aqueous-phase equilibrium with reactants [Cu(C3H4N2)(H2O)2]⁺ + C3H4N2 and products [Cu(C3H4N2)2]⁺ + 2 H2O, ligand, in any protonation state: imidazole by ωB97M-V/SMD//B3LYP-D4 with no outer waters (remark: this method missed its lab check; the method's mean absolute error on like measurements is 8.1 log units) -> lg K for complex formation at 25 °C 7.2, Δ_rG° at 25 °C -41.1 kJ mol⁻¹
aqueous equilibrium [SnCl3]⁻ + Cl⁻ ⇌ [SnCl4]²⁻ by ωB97M-V/SMD//B3LYP-D4 with 12 explicit outer waters plus a DLPNO-CCSD(T) correction found without them (remark: the same calculation in ωB97M-V/SMD missed its lab check; the method's mean absolute error on like measurements is 2.3 log units; a species may have a lower form) -> lg K for complex formation at 25 °C -2.5
replacement of H2O in [AuCl(H2O)] by Cl⁻ to form [AuCl2]⁻ in aqueous solution by r²SCAN-D4/SMD//B3LYP-D4 with no outer waters (remark: the same calculation in ωB97M-V/SMD missed its lab check; the method's mean absolute error on like measurements is 8.8 log units) -> lg K for complex formation at 25 °C 15.2
the aqueous equilibrium [Ga(C3H4N2)(H2O)5]³⁺ + C3H4N2 ⇌ [Ga(C3H4N2)2(H2O)4]³⁺ + H2O, ligand, in any protonation state: imidazole by PBE0-D3(BJ)/SMD//B3LYP-D4 with 12 explicit outer waters (remark: the same calculation in ωB97M-V/SMD missed its lab check; the method's mean absolute error on like measurements is 2.2 log units) -> lg K for complex formation at 25 °C 4.0
the aqueous equilibrium [Cd(H2O)7]²⁺ + C3H2O4²⁻ ⇌ [Cd(C3H2O4)(H2O)6] + H2O, ligand, in any protonation state: malonate by ωB97M-V/SMD//B3LYP-D4 with 12 explicit outer waters (remark: this method missed its lab check; the method's mean absolute error on like measurements is 1.8 log units) -> lg K for complex formation at 25 °C 1.8, Δ_rG° at 25 °C -10.0 kJ mol⁻¹
formation of [Al(C2H3O2)3(H2O)3] from [Al(C2H3O2)2(H2O)4]⁺ and C2H3O2⁻ in aqueous solution with loss of H2O, ligand, in any protonation state: acetate by ωB97M-V/SMD//B3LYP-D4 with 12 explicit outer waters (remark: this method missed its lab check; the method's mean absolute error on like measurements is 1.8 log units) -> lg K for complex formation at 25 °C 0.1, Δ_rG° at 25 °C -0.8 kJ mol⁻¹
aqueous complexation reaction [Bi(NH3)5(H2O)2]3+ + NH3 = [Bi(NH3)6(H2O)]3+ + H2O by LC-ωPBE-D3(BJ)/SMD//B3LYP-D4 with no outer waters (remark: the same calculation in ωB97M-V/SMD missed its lab check; the method's mean absolute error on like measurements is 8.8 log units) -> lg K for complex formation at 25 °C 1.5
the aqueous equilibrium [Fe(H2O)6]³⁺ + C2O4²⁻ ⇌ [Fe(C2O4)(H2O)4]⁺ + 2 H2O, ligand, in any protonation state: oxalate by PBE0-D3(BJ)/SMD//B3LYP-D4 with no outer waters (remark: the same calculation in ωB97M-V/SMD missed its lab check; the method's mean absolute error on like measurements is 8.8 log units) -> lg K for complex formation at 25 °C 26.9